Calculated properties

Q: What does transition-state theory on HSE06-D3(BJ)//r²SCAN+rVV10 give for the reaction O-Ta(NtBu)(NEtMe)2* + H2O → O-Ta(NtBu)(NEtMe)(OH)* + HNEtMe (co-reactant's ligand exchange; following O-H* + Ta(NtBu)(NEtMe)3 → O-Ta(NtBu)(NEtMe)2* + HNEtMe; the grafted Ta is bonded to one O of the surface) on α-cristobalite SiO2(101) slab with 4.9 single Si–OH groups per square nanometer of surface (cell area 1.63 nm²) (remark: r2SCAN+rVV10 missed its lab check on barriers; a higher saddle may lie on the way; a lower path may exist; the products lie above the transition state; the reference surface relaxed to a lower form)?
A: The log10 of the first-order rate constant in s⁻¹ for barrier crossing from the adsorbed state at 300 °C is 6.8 and the log10 of the first-order rate constant in s⁻¹ for barrier crossing from the adsorbed state at 400 °C is 7.5.